Simulation summary

Q: What does scalar-relativistic ωB97M-V give for an isolated pair of neutral F and Ta atoms (lowest electronic state found, spin-unrestricted) (remark: unlike r2SCAN's)?
A: The N↑ − N↓ at 0.9 Å separation is 2, the N↑ − N↓ at 1 Å separation is 2, the N↑ − N↓ at 1.1 Å separation is 2, the N↑ − N↓ at 1.2 Å separation is 2, the N↑ − N↓ at 1.3 Å separation is 2 and the N↑ − N↓ at 1.4 Å separation is 2.

Task: estimate the rev-vdW-DF2 result for surface decomposition of CH3CH2CH2CH3* to CH3CH2CH2CH2* + H* on the Al termination of Al3Ti(110) (remark: not checked against measurements).
Answer: surface reaction energy ΔE, each adsorbate in its own cell 0.54 eV

Q: What does HISS give for N on O's site in amorphous In-Ga-Zn oxide (In:Ga:Zn = 3:2:1) (at an O site originally bonded to Ga at 2.00 Å, In at 2.15 Å, In at 2.17 Å, In at 2.23 Å) (remark: a learned potential made the glass; not checked against measurements, and a related check on crystals missed; one site in one model)?
A: The O vacancy filling energy relative to ½N2 (q = 0 empty, q = -1 filled, EF at the CBM, negative if exothermic) is -0.05 eV and the O vacancy filling energy relative to ½N2 (q = +2 empty, q = -1 filled, EF at the CBM, negative if exothermic) is 0.01 eV.

Q: What does PBE0-D3(BJ)//ωB97X-D3(BJ) give for the gas-phase dissociative electron attachment e⁻ + SnMe2(NH2)2 → SnMe2(NH2)⁻ + NH2 (remark: not checked against measurements)?
A: The reaction threshold energy from thermochemistry at 0 K is 1.56 eV.